{"formula": "bare TiN(100)", "case": "reaction Ru(tmm)(CO)3 → Ru(tmm)(CO)2* + CO* (Ru(tmm)(CO)3 = tricarbonyl(trimethylenemethane)ruthenium) at a full inhibitor layer of p-toluidine (bound by toluidine → C7H8N* + ½ H2; 5.6 per nm²), 1.78 nm² cell", "xc": "rev-vdW-DF2//r2SCAN+rVV10", "remark": "not checked against measurements; a surface atom is drawn up, over an unknown barrier; from a constrained structure, not a true saddle; its electronic state is in doubt", "transition-state energy (relative to the separated reactants) [eV]": 6.46, "activation barrier (from the adsorbed state) [eV]": 6.76, "shift of the transition-state energy by the inhibitor (inhibited less uninhibited surface, each at its best site) [eV]": 6.76}
{"formula": "hydroxylated wurtzite ZnO(0001), with 5.6 bridging OH per nm²", "case": "reaction Hf(NMe2)4 → Hf(NMe2)3* + NMe2* (Hf(NMe2)4 = tetrakis(dimethylamido)hafnium) at a full inhibitor layer of aniline (bound by aniline + OH* → C6H6N* + H2O; 4.9 per nm²), less one molecule per cell,, 1.44 nm² cell", "xc": "r2SCAN+rVV10", "remark": "not checked against measurements; from a constrained structure, not a true saddle; the polar slab has an unscreened field", "transition-state energy (relative to the separated reactants) [eV]": 3.15, "activation barrier (from the adsorbed state) [eV]": 3.84, "shift of the transition-state energy by the inhibitor (inhibited less uninhibited surface, each at its best site) [eV]": 6.17}
{"formula": "clean (110) facet of Cu", "case": "reaction HfCl4 → HfCl3* + Cl* at a full inhibitor layer of aniline (bound by aniline → C6H6N* + ½ H2; 3.7 per nm²), 1.08 nm² of surface per supercell", "xc": "rev-vdW-DF2//r2SCAN+rVV10", "remark": "not checked against measurements; from a constrained structure, not a true saddle; the inhibitors move aside, over an unknown barrier", "transition-state energy (relative to the separated reactants) [eV]": 0.42, "activation barrier (from the adsorbed state) [eV]": 0.90, "shift of the transition-state energy by the inhibitor (inhibited less uninhibited surface, each at its best site) [eV]": 1.64}
{"formula": "clean (0001) facet of Ru", "case": "reaction HfCp(NMe2)3 → C11H22HfN3* + H* (by C-H scission; HfCp(NMe2)3 = (cyclopentadienyl)tris(dimethylamido)hafnium) at a full inhibitor layer of butyltrihydroxysilane (bound by Si(nBu)(OH)3 → SiC4H11O3* + ½ H2; 5.1 per nm²), 1.57 nm² of surface per supercell", "xc": "r2SCAN+rVV10", "remark": "not checked against measurements; from a constrained structure, not a true saddle", "transition-state energy (relative to the separated reactants) [eV]": 5.57, "activation barrier (from the adsorbed state) [eV]": 6.28, "shift of the transition-state energy by the inhibitor (inhibited less uninhibited surface, each at its best site) [eV]": 8.63}
{"formula": "amorphous SiO2 with 4.1×10¹⁴ OH/cm²", "case": "reaction O-H* + HfCl4 → O-HfCl3* + HCl at a full inhibitor layer of benzoic acid (bound by PhCOOH + OH* → C7H5O2* + H2O; 3.4 per nm²), less one molecule per cell,, 1.45 nm² of surface per supercell", "xc": "rev-vdW-DF2//r2SCAN+rVV10", "remark": "not checked against measurements; one patch of a glass that a learned potential made; the slab has a lower form", "transition-state energy (relative to the separated reactants) [eV]": -0.22, "activation barrier (from the adsorbed state) [eV]": 1.14, "shift of the transition-state energy by the inhibitor (inhibited less uninhibited surface, each at its best site) [eV]": 0.25, "reaction energy (from the separated reactants to the adsorbed products) [eV]": -0.23, "reaction energy (from the separated reactants to the separated products) [eV]": -0.50}
{"formula": "clean (110) facet of W", "case": "reaction [C2H5O]* + Mo(cht)(CO)3 → [C2H5O]Mo(cht)(CO)2* + CO (Mo(cht)(CO)3 = tricarbonyl(cycloheptatriene)molybdenum) at a full inhibitor layer of ethanol (bound by EtOH → C2H5O* + ½ H2; 6.7 per nm²), less one molecule per cell,, 1.48 nm² of surface per supercell", "xc": "rev-vdW-DF2//r2SCAN+rVV10", "remark": "not checked against measurements; from a constrained structure, not a true saddle; other bonds change too; the reference layer relaxed to a lower form; the top is only an upper limit; the top may be a constrained point on the way into the layer", "transition-state energy (relative to the separated reactants) [eV]": 1.60}
{"formula": "disordered RuO2 layer on Ru(0001), with 3.8 OH per nm² (a model of ruthenium's native oxide)", "case": "reaction [C4H9S]* + HfCl4 → Cl* + [C4H9S]HfCl3 at a full inhibitor layer of butanethiol (bound by BuSH + OH* → C4H9S* + H2O; 3.8 per nm²), less one molecule per cell,, 1.57 nm² cell", "xc": "rev-vdW-DF2//r2SCAN+rVV10", "remark": "not checked against measurements; from a constrained structure, not a true saddle; its electronic state is in doubt; one patch of a glass that a learned potential made; the reference layer relaxed to a lower form", "transition-state energy (relative to the separated reactants) [eV]": -0.81, "activation barrier (from the adsorbed state) [eV]": 0.60}
{"formula": "amorphous Al2O3 with 7.2×10¹⁴ OH/cm²", "case": "reaction Ru(acac)3 → Ru(acac)2* + acac* (Ru(acac)3 = tris(acetylacetonato)ruthenium), 2.22 nm² of surface per supercell", "xc": "r2SCAN+rVV10", "remark": "this method missed its lab check on barriers; one patch of a glass that a learned potential made; the slab has a lower form", "transition-state energy (relative to the separated reactants) [eV]": 0.30, "largest barrier from a minimum on the path itself [eV]": 1.96}